First-principles data

PbMgSSe (space group Pm), at 4 GPa by rev-vdW-DF2 (remark: doubtful) → ⟨dNN⟩ 2.752 angstrom, longest Mg bond length in the first coordination shell 3.038 angstrom
HfTa2 (space group #227) by LDA → D(E) averaged from about 0.2 eV below to about 0.2 eV above EF 2.155 states/eV per atom